Computed values

r2SCAN ΔSCF on r2SCAN+rVV10 geometries gives an O atom (bonded to C; 3.7 Å above the adsorbate-free surface's top heavy atom) of intact adsorbed Mo(CO)6 on bare m-HfO2(001) surface (adsorption density 0.95 nm⁻²) (remark: its lab check passed, but had no case like this; the surface is metastable, as it has a lower form; a bond of the surface opens) an E_B(O 1s) (adsorbate-free surface E_vac = 0, calibrated to one experimental line) of 538.90 eV, an O 1s core-level shift with respect to the substrate line of 2.85 eV, an initial-state component of the O 1s binding energy shift with respect to the substrate line of 2.09 eV and a core-hole screening contribution to the O 1s BE shift relative to the substrate signal of 0.76 eV. HSE06 ΔSCF on r2SCAN+rVV10 geometries predicts that a surface O atom (bonded to 3 Zn, and to In of the adsorbate; level with the adsorbate-free surface's top heavy atom; one of 2 alike) beside the adsorbed product of the step O-H* + O-InMe2* → (O)2InMe* + CH4 (earlier: InMe3 binds at O-H and loses Me as CH4) on hydroxylated wurtzite ZnO(0001) surface with 5.6 OH per nm² in bridge sites (adsorption density 0.92 nm⁻²) (remark: its lab check passed, but had no case like this; the slab has an unscreened polarization field; the slab's own field lowers the top's lines by roughly 0.2 eV against the substrate's; the product may have lower forms) has an E_B(O 1s) (adsorbate-free surface E_vac = 0, calibrated to one experimental line) of 532.17 eV and an O 1s core-level shift with respect to the substrate line of -0.94 eV. PBEsol ΔSCF on r2SCAN+rVV10 geometries predicts that an O atom (in O2Ru; bonded to Ru) of reacted RuO4 (split into O2Ru (on Si) and 2 × O (on Si)) on F-terminated Si(100)-(2×1) (one F per dimer atom) (adsorption density 0.85 nm⁻²) (remark: its lab check passed, but had no case like this; other products may be lower; less sure, as electrons probably drifted into a level that the hole pulls down) has an E_B(O 1s) (adsorbate-free surface E_vac = 0, calibrated to one experimental line) of 536.53 eV. PBEsol ΔSCF on r2SCAN+rVV10 geometries predicts that a surface O atom (bonded to 2 Ga, and to Hf of the adsorbate; 0.1 Å below the adsorbate-free surface's top heavy atom; one of 2 alike) beside reacted HfCl4 (split into Cl3Hf (on Ga and O) and Cl (on Ga)) on bare β-Ga2O3(010) (coverage 0.73 per nm²) (remark: its lab check passed, but had no case like this; the surface is metastable, as it has a lower form; other products may be lower) has an E_B(O 1s) (adsorbate-free surface E_vac = 0, calibrated to one experimental line) of 536.13 eV and an O 1s core-level shift with respect to the substrate line of -0.29 eV. HSE06 ΔSCF on r2SCAN+rVV10 geometries gives a surface O atom (bonded to 3 La, and to Al of the adsorbate; 0.3 Å below the adsorbate-free surface's top heavy atom) beside the adsorbed product of the step O-H* + AlCl3 → O-AlCl2* + HCl on hydroxyl-covered hexagonal La2O3(0001) bearing 10.0 OH groups per square nanometer (adsorption density 0.83 nm⁻²) (remark: its lab check passed, but had no case like this; one of several forms of this termination; the surface is metastable, as it has a lower form; the product may have lower forms; a little less sure, as it converged slowly) an E_B(O 1s) (adsorbate-free surface E_vac = 0, calibrated to one experimental line) of 532.84 eV. r2SCAN ΔSCF on r2SCAN+rVV10 geometries gives a surface O atom (bonded to Si, and to Hf of the adsorbate; 0.1 Å above the adsorbate-free surface's top heavy atom) beside the adsorbed product of the step HfCl4 → HfCl3* + Cl* on hydroxyl-free, siloxane-reconstructed α-quartz SiO2(0001) surface (adsorption density 0.70 nm⁻²) (remark: its lab check passed, but had no case like this; the product may have lower forms) an E_B(O 1s) (adsorbate-free surface E_vac = 0, calibrated to one experimental line) of 536.81 eV, an O 1s core-level shift with respect to the substrate line of -1.50 eV, an initial-state component of the O 1s binding energy shift with respect to the substrate line of -0.82 eV and a core-hole screening contribution to the O 1s BE shift relative to the substrate signal of -0.68 eV. r2SCAN ΔSCF on r2SCAN+rVV10 geometries gives a surface O atom (bonded to H and 3 Cu; 0.2 Å below the adsorbate-free surface's top heavy atom) beside intact adsorbed HCOOH on clean Cu2O(111) (adsorption density 0.81 nm⁻²) (remark: its lab check passed, but had no case like this; another termination may be more stable; the surface is metastable, as it has a lower form; partly dissociated, with a bond stretched by over 18%; includes a rearrangement of the slab) an E_B(O 1s) (adsorbate-free surface E_vac = 0, calibrated to one experimental line) of 536.13 eV, an O 1s core-level shift with respect to the substrate line of 0.39 eV, an initial-state component of the O 1s binding energy shift with respect to the substrate line of -0.08 eV and a core-hole screening contribution to the O 1s BE shift relative to the substrate signal of 0.47 eV. PBEsol ΔSCF on r2SCAN+rVV10 geometries predicts that a surface O atom (bonded to H, and to Al of the adsorbate; accepting an H bond from O; 1.0 Å above the adsorbate-free surface's top heavy atom) beside reacted AlMe2(OiPr) (turned into C5H14AlO2 (with OH from the slab, on Si)) on Si0.5Ge0.5(100) with OH and H coadsorbed at the Si and Ge sites, respectively, of every dimer, on alternate sides of the row (adsorption density 0.82 nm⁻²) (remark: its lab check passed, but had no case like this; one random arrangement of the alloy; other products may be lower) has an E_B(O 1s) (adsorbate-free surface E_vac = 0, calibrated to one experimental line) of 535.65 eV. PBEsol ΔSCF on r2SCAN+rVV10 geometries predicts that a surface O atom (bonded to 2 Zr, and to Hf of the adsorbate; 0.3 Å below the adsorbate-free surface's top heavy atom) beside the adsorbed product of the step O-Hf(C5H5)(NMe2)2* + H2O → O-Hf(C5H5)(NMe2)(OH)* + HNMe2 (earlier: HfCp(NMe2)3 binds at O-H and loses NMe2 as HNMe2) on hydroxylated monoclinic ZrO2(001) surface (7.5 bridging OH/nm²) (adsorption density 0.93 nm⁻²) (remark: its lab check passed, but had no case like this; the product may have lower forms) has an E_B(O 1s) (adsorbate-free surface E_vac = 0, calibrated to one experimental line) of 535.12 eV and an O 1s core-level shift with respect to the substrate line of -0.01 eV. PBEsol ΔSCF on r2SCAN+rVV10 geometries predicts that an O atom (bonded to H and C; accepting an H bond from O, donating an H bond to O) of intact adsorbed acetic acid on hydroxylated α-Al2O3(0001) surface with 5.1 terminal and 5.1 bridging OH groups per nm² (adsorption density 0.73 nm⁻²) (remark: a bond of the surface opens) has an E_B(O 1s) (adsorbate-free surface E_vac = 0, calibrated to one experimental line) of 539.85 eV and an O 1s core-level shift with respect to the substrate line of 3.34 eV. PBEsol ΔSCF on r2SCAN+rVV10 geometries gives a surface O atom (bonded to 2 Ti, and to Cl of the adsorbate; 0.1 Å above the adsorbate-free surface's top heavy atom) beside reacted ClF3 (split into ClF2 (on O) and F (on Ti)) on clean (101)-oriented anatase-type TiO2 surface (adsorption density 0.86 nm⁻²) (remark: its lab check passed, but had no case like this; other products may be lower) an E_B(O 1s) (adsorbate-free surface E_vac = 0, calibrated to one experimental line) of 536.56 eV and an O 1s core-level shift with respect to the substrate line of 0.89 eV. r2SCAN ΔSCF on r2SCAN+rVV10 geometries gives an O atom (bonded to C, and to Si of the surface; one of 3 alike) of intact adsorbed W(CO)6 on bare β-Si3N4 (0001) surface (adsorption density 0.67 nm⁻²) (remark: its lab check passed, but had no case like this; the surface is metastable, as it has a lower form) an E_B(O 1s) (adsorbate-free surface E_vac = 0, calibrated to one experimental line) of 537.09 eV. r2SCAN ΔSCF on r2SCAN+rVV10 geometries gives an O atom (in C3H7O; bonded to C, and to 3 Ti of the surface) of reacted iPrOH (split into C3H7O (on Ti) and H (on Ti)) on adsorbate-free Ti (0001) facet (adsorption density 0.84 nm⁻²) (remark: its lab check passed, but had no case like this; other products may be lower) a binding energy of the O 1s photoemission line (zero at the Fermi level, calibrated using one measured line) of 532.22 eV. RPBE ΔSCF on r2SCAN+rVV10 geometries predicts that an O atom (in O2Ru; bonded to Ru, and to 3 W of the surface) of reacted RuO4 (split into O2Ru (on W) and 2 × O (on W)) on 0.5 ML O(3-fold hollow)/W(110)-(2×1) (adsorption density 0.88 nm⁻²) (remark: its lab check passed, but had no case like this; other products may be lower) has a binding energy of the O 1s photoemission line (zero at the Fermi level, calibrated using one measured line) of 530.71 eV.